Computed values

LDA gives Ti (P6/mmm) (at 6 GPa) a mean carrier speed at the Fermi energy of 2.594 10⁵ m/s.
r2SCAN gives L12 Ni3Si a mean carrier speed at the Fermi energy of 1.714 10⁵ m/s, a Drude plasma energy ħω_p averaged over directions of 1.972 eV and a directionally averaged resistivity–mean free path product of 22.73 10⁻¹⁶ Ω m².
LDA predicts that D022 TaGa3 (remark: doubtful) has a mean carrier speed at the Fermi energy of 3.767 10⁵ m/s.
BLYP gives L12 Ag3Au (Pm-3m, cubic) (at the lattice parameters of Ag3In) a mean carrier speed at the Fermi energy of 10.01 10⁵ m/s.
r2SCAN gives D022 VAl3 (+3% equibiaxial strain in (001)) a mean carrier speed at the Fermi energy of 2.183 10⁵ m/s, a ΔE vs. the undeformed cell of 24.44 meV atom⁻¹ and an avg. in-plane stress (+ = tension) of 8.475 GPa.
r2SCAN predicts that AgSn3 (P-3m1, trigonal) (at the lattice parameters of AgIn3) (remark: doubtful) has a mean carrier speed at the Fermi energy of 9.549 10⁵ m/s.
PBEsol predicts that AgAl3 (Cmmm, orthorhombic) (remark: doubtful) has a mean carrier speed at the Fermi energy of 10.60 10⁵ m/s.
r²SCAN+D3(BJ)-ATM gives AgCu2Al (P-6m2, hexagonal) (at the lattice parameters of AgCu2Sn) (remark: doubtful) a mean carrier speed at the Fermi energy of 9.709 10⁵ m/s.
PBEsol gives B2 PdCu (Pm-3m) a mean carrier speed at the Fermi energy of 3.726 10⁵ m/s, a GH of 53.17 GPa, a Hill-averaged Young's modulus of 145.6 GPa, a C11 of 208.8 GPa, a C12 of 173.3 GPa and a C44 of 106.3 GPa.
vdW-DF-cx gives ordered Ta0.5Nb0.5P (P4/mmm, tetragonal) (remark: doubtful) a mean carrier speed at the Fermi energy of 6.178 10⁵ m/s.
PBE predicts that anti-CdI2-type Ta2C (remark: doubtful) has a mean carrier speed at the Fermi energy of 4.060 10⁵ m/s.
PBEsol predicts that CaCuS2 (P4/mmm, tetragonal) has a mean carrier speed at the Fermi energy of 7.085 10⁵ m/s.
PBE predicts that TiP (P63/mmc, hexagonal) (remark: doubtful) has a mean carrier speed at the Fermi energy of 3.246 10⁵ m/s.
PBEsol predicts that hexagonal close-packed Mg (+3% equibiaxial strain in (10-10)) (remark: doubtful) has a mean carrier speed at the Fermi energy of 9.601 10⁵ m/s and a ΔE vs. the undeformed cell of 4.349 meV atom⁻¹.
optB88-vdW gives B2 CoAl (Pm-3m, cubic) (-1% [001] uniaxial strain) (remark: doubtful) a mean carrier speed at the Fermi energy of 2.858 10⁵ m/s.
PBEsol+D3(BJ) gives alpha′-Ag3In (Pm-3m, cubic) (-0.5% equibiaxial strain in (001)) a mean carrier speed at the Fermi energy of 12.48 10⁵ m/s.